First-principles data

[r2SCAN+D3(BJ)-ATM] CuF3 (P6322), neutral F vacancy, 24-atom cell, Cu-rich (remark: doubtful: it includes the strain energy of another functional's geometry): formation enthalpy = -2.72 eV
[r2SCAN meta-GGA] CrHf2N3 (Immm, no. 71), (001) slab, 13.8 Å slab: magnetic moment per atom = 0.52 μB per atom
[DFT-LDA] HfTi4Se5Te5 (P3m1): mean density of states in a window of roughly ±0.4 eV centred on EF = 0.491 states/eV per atom
[HSEsol+SOC] Zn3Ca5 (Fmmm, no. 69), Ga-for-Zn substitution (site 2 of 3), 1 of 12 replaced: mean density of states in a window of roughly ±0.4 eV centred on EF = 0.669 states/eV per atom
[r2SCAN meta-GGA] Pd4LaCa3 (P4/mmm, no. 123), Y-for-Ca substitution (next to 6 Ca and 8 Pd), 1 of 12 replaced: mean density of states in a window of roughly ±0.4 eV centred on EF = 0.378 states/eV per atom
[r2SCAN meta-GGA] SnPbSe2 (R-3m, no. 166), (11-20) slab, 8.5 Å slab: calculated band-gap energy = 0.98 eV
[HSEsol] Sn3CuPd12 (P4/mmm, no. 123), neutral Cu-on-Pd antisite (site 2 of 5), 32-atom simulation cell: mean density of states in a window of roughly ±0.4 eV centred on EF = 0.445 states/eV per atom
[GGA-PBEsol] Mn4FeNi5 (C2/m) (remark: without LO-TO splitting): top zone-centre optical mode = 280 1/cm
[PET-OMAD-S (machine-learned potential)] Ba6As4BiSb (P31m, no. 157): G_Hill = 14.03 GPa, modulus of elasticity (Hill average) = 36.51 GPa, maximum zone-centre vibrational frequency of the computational cell = 190.8 1/cm, mixing enthalpy with respect to P-62m Ba3As2Bi and P-62m Ba3As2Sb = 0.937 meV atom⁻¹, ν (Hill average) = 0.301, longitudinal wave speed cL in a polycrystal = 3.034 km s⁻¹
[DFT-LDA] ilmenite-type LiNbO3 (R-3), Ru substituting for Nb, 1 in 8: M_tot per cell = 3 Bohr magnetons, largest atomic spin magnetic moment = 1.772 Bohr magnetons
[GGA-PBEsol] GaPdSrBa (R3m, no. 160) (remark: without LO-TO splitting): top zone-centre optical mode = 187 1/cm
[HSEsol] TlInF3 (I4/mmm), (100) surface, 6.5 Å film: VBM depth below vacuum = 5.83 eV
[HSE06+D3(BJ)] beta-SeO2, Cu-for-Se substitution (site 1 of 2), 1 of 16 replaced (remark: doubtful: the cell's symmetry or starting geometry may have kept it from a lower structure): calculated largest eigenvalue gap in the neighborhood of the Fermi level = 2.054 eV, calculated energy of the lowest unoccupied state relative to the highest occupied state = 2.054 eV, M_tot per cell = 3 Bohr magnetons, largest atomic spin magnetic moment = 1.089 Bohr magnetons
[GGA-PBEsol] stannite HgCu2GeS4, Ti-for-Hg substitution, 1 of 5 replaced: substitution energy E_sub = -1.47 eV
[PBEsol+DMFT] L10 FeNi (P4/mmm, no. 123): maximum PM-phase persistent d-shell moment = 2.077 Bohr magnetons, maximum short-time (τ = 0) d-shell moment = 2.498 Bohr magnetons
[r2SCAN meta-GGA] Mn3PtS8 (R-3m): average electron effective mass = 0.53 m_0